Crystal & Space group & Functional & Magnetic moment per atom [μ_B/atom] \\
\hline
CuSc$_2$GeO$_5$ & P3m1, no. 156 & BEEF-vdW & 0.08 \\
Pt$_7$Co & Fm-3m, no. 225 & r2SCAN+rVV10 & 0.57 \\